Task: estimate the r2SCAN+rVV10 result for PaPr$_{2}$Cs$_{2}$Se$_{6}$ (C2/m).
Answer: magnetic moment at the protactinium sites with 4f moments omitted 0.96 μ_B

Task: estimate the HSE06 result for Np$_{2}$Rb$_{5}$F$_{12}$ (C2/m).
Answer: calculated band gap 0.30 eV

Task: estimate the r²SCAN result for Re$_{3}$Rb$_{2}$S$_{6}$ (C2/c).
Answer: calculated band gap 1.63 eV

Q: What does r²SCAN give for Mn$_{6}$TiGe$_{6}$ (P6/mmm)?
A: The magnitude of C$_{Q}$(Mn) is 41.4 MHz and the highest Mn NQR frequency is 12.1 MHz.